## tetragonal Al4 Ga1 N5(100) [I4̄], film thickness 13.9 Å
HSE results
average nearest-neighbor distance ⟨d_NN⟩: 1.866 Å
extent of the slab's atomic coordinates along the surface normal: 13.36 Å
shortest interatomic contact: 1.809 Å

## tetragonal SmOBr (samarium oxybromide) [P4/nmm], (100) slab, film thickness 5.8 Å
GGA-PBEsol results
average nearest-neighbor distance ⟨d_NN⟩: 2.469 Å
extent of the slab's atomic coordinates along the surface normal: 3.963 Å
shortest interatomic contact: 2.136 Å

## orthorhombic Al9 Nb1 Ti2(001) [Immm], film thickness 17.2 Å
r²SCAN results
average nearest-neighbor distance ⟨d_NN⟩: 2.703 Å
extent of the slab's atomic coordinates along the surface normal: 15.40 Å
shortest interatomic contact: 2.689 Å

## Zr₂C (dizirconium carbide), (001) film, ~9 Å thick, outermost Zr replaced by Hf
GGA-PBEsol results
average nearest-neighbor distance ⟨d_NN⟩: 2.235 Å
geometric thickness (center to center of the outermost atoms): 7.044 Å
separation between a replacement atom and the closest atom in the rest of the thin film: 2.203 Å

## orthorhombic B4 Fe2 Mo1(001) [Immm], film thickness 6.3 Å
GGA-PBEsol results
average nearest-neighbor distance ⟨d_NN⟩: 1.942 Å
extent of the slab's atomic coordinates along the surface normal: 4.561 Å
shortest interatomic contact: 1.796 Å

## tetragonal Al4 Hf1 Ti2(101) [I4/mmm], film thickness 16.6 Å
r²SCAN results
average nearest-neighbor distance ⟨d_NN⟩: 2.651 Å
extent of the slab's atomic coordinates along the surface normal: 14.91 Å
shortest interatomic contact: 2.590 Å

## hexagonal Ga1 N1 Ti2(101̄0) [P6₃/mmc], film thickness 7.7 Å
r²SCAN results
average nearest-neighbor distance ⟨d_NN⟩: 2.201 Å
extent of the slab's atomic coordinates along the surface normal: 6.949 Å
shortest interatomic contact: 2.023 Å

## tetragonal K1 Li2 Sb1 Se4(100) [I4̄2m], film thickness 10.5 Å
HSE results
average nearest-neighbor distance ⟨d_NN⟩: 2.610 Å
extent of the slab's atomic coordinates along the surface normal: 9.952 Å
shortest interatomic contact: 2.455 Å

## orthorhombic Al2 Ga1 Hf3 Pd1 Rh2(010) [Amm2], film thickness 6.2 Å
r²SCAN results
average nearest-neighbor distance ⟨d_NN⟩: 2.634 Å
extent of the slab's atomic coordinates along the surface normal: 4.621 Å
shortest interatomic contact: 2.590 Å

## cubic Ga2 O1 Ti6(111) [Fm3̄m], film thickness 9.3 Å
r²SCAN results
average nearest-neighbor distance ⟨d_NN⟩: 2.245 Å
extent of the slab's atomic coordinates along the surface normal: 7.275 Å
shortest interatomic contact: 2.057 Å

## D024 ZrPd₃(0001), film thickness 6.9 Å
r²SCAN results
average nearest-neighbor distance ⟨d_NN⟩: 2.777 Å
extent of the slab's atomic coordinates along the surface normal: 4.561 Å
shortest interatomic contact: 2.766 Å

## hexagonal Ca1 Hg1 Sn1(112̄0) [P6₃mc], film thickness 9.6 Å
r²SCAN results
average nearest-neighbor distance ⟨d_NN⟩: 2.930 Å
extent of the slab's atomic coordinates along the surface normal: 7.778 Å
shortest interatomic contact: 2.807 Å

## hexagonal Al3 Ga2 Ir1 Sc3(101̄0) [P6̄2m], film thickness 23.0 Å
r²SCAN results
average nearest-neighbor distance ⟨d_NN⟩: 2.648 Å
extent of the slab's atomic coordinates along the surface normal: 21.83 Å
shortest interatomic contact: 2.574 Å

## KN3 [R-3m], (11-20) surface, 6.2 Å film
HSE results
average nearest-neighbor distance ⟨d_NN⟩: 1.565 Å
extent of the slab's atomic coordinates along the surface normal: 3.998 Å
shortest interatomic contact: 1.173 Å

## hexagonal Al1 Au1 Nb1(112̄0) [P6̄m2], film thickness 6.6 Å
r²SCAN results
average nearest-neighbor distance ⟨d_NN⟩: 2.645 Å
extent of the slab's atomic coordinates along the surface normal: 4.626 Å
shortest interatomic contact: 2.514 Å

## orthorhombic Pd1 Sc1 Si1(001) [Pnma], film thickness 7.5 Å
r²SCAN results
average nearest-neighbor distance ⟨d_NN⟩: 2.542 Å
extent of the slab's atomic coordinates along the surface normal: 6.122 Å
shortest interatomic contact: 2.422 Å